compound, space group, system, method, remark, vertical emission energy if radiative (electron capture at charge +2) [eV]
monoclinic HfO2, "P21/c, #14", "substitutional Fe on the Hf site, net spin 6 μB at charge +2 and 5 μB at charge +1", DD-r²SCAN, the same atoms are lower as another defect; the spin is unsure; such values missed their lab check, 4.52